Simulation summary

CH2C(C)CH(a) → CH2CC(a) + CH(a) on oxygen-precovered ruthenium (0001) at 3.9 O nm⁻², surface cell area 1.02 nm² by r²SCAN+rVV10//rev-vdW-DF2 (remark: the same calculation in rev-vdW-DF2 missed its lab check on clean surfaces' barriers) -> activation barrier relative to the adsorbed reactant 0.90 eV, activation energy of the reverse reaction from the separately adsorbed products 1.20 eV, change in transition-state energy from the clean surface, with both energies relative to the gas 0.91 eV
SiN* dissociation to N* and Si* on the Mo(321) surface by rev-vdW-DF2 (remark: this method missed its lab check; the barrier may be too low, as DFT didn't follow the whole path) -> activation barrier relative to the adsorbed reactant 0.37 eV